Simulation summary

hybrid DFT (HSE06) run on HfY5N6(010) (C2/m), thickness t = 5.1 Å finished: calculated band gap = 0.00 eV
r2SCANh run on Cs2PdCl4 (P4/mmm) finished: calculated widest gap near the Fermi level = 2.969 eV, calculated gap between filled and empty levels = 2.969 eV
r2SCAN-L run on Ga2TiMg (P4/mmm), neutral titanium vacancy, supercell of 32 atoms finished: density of states within about 0.4 eV of the Fermi level = 0.418 states/eV per atom
SG4 run on Y9Cu2Pd22Au3 (P1), close pair finished: density of states within about 0.4 eV of the Fermi level = 0.447 states/eV per atom
HISS run on Sn2In3IrLa3 (P31m), neutral lanthanum vacancy, supercell of 27 atoms finished: density of states within about 0.4 eV of the Fermi level = 0.252 states/eV per atom
DFT (r2SCAN) run on AgNa2P (Cmcm), neutral interstitial hydrogen, supercell of 32 atoms finished: largest shift of a host atom = 0.243 Å
DFT (PBEsol) run on NiCaSi3 (I4mm) finished: volume = 15.7 Å³/atom
optB88-vdW run on Bi2SnIn2Ca(110) (Pmc2_1), thickness t = 8.6 Å finished: work function = 3.67 eV
DFT (r2SCAN) run on GaAg2Y8 (C2/m) finished: density of states within about 0.4 eV of the Fermi level = 0.807 states/eV per atom
DFT (PBEsol) run on Pt5NiPd2Fe2 (P1) finished: formation energy = -0.13 eV/atom
r2SCAN+SOC run on Mg2Nb2O7 (C2/m), (110) surface, 15.5 Å film finished: calculated smallest direct gap = 3.612 eV
PET-OMat-S (machine-learned potential) run on Hf2VSeS5 (Cm) (remark: doubtful: it includes the strain energy of another functional's geometry) finished: energy of mixing from VHf2Se6 and VHf2S6 in the P-31m structure = 2.113 meV/atom
r2SCAN+SOC run on InMoNb14 (P4/mmm), neutral interstitial hydrogen, 32-site supercell, all Δμ = 0 relative to the elemental phases (remark: doubtful: it includes the strain energy of another functional's geometry) finished: formation energy = -0.46 eV
HISS run on TaN (I4_1md) finished: calculated band gap = 1.22 eV; vs observed: TaN (ε, hexagonal B35): band gap = 0 eV (a metal, no gap)
r2SCAN+SOC run on Ba2MgAg3Sn4 (P-4m2), neutral Mg-on-Ag antisite (5-fold site), 30-atom cell, from the pure elements (remark: doubtful: it includes the strain energy of another functional's geometry) finished: formation energy = -0.15 eV
SevenNet-l3i5 (machine-learned potential) run on In2RbCsO2 (Cm) (remark: without LO-TO splitting) finished: highest zone-center phonon frequency = 292 cm-1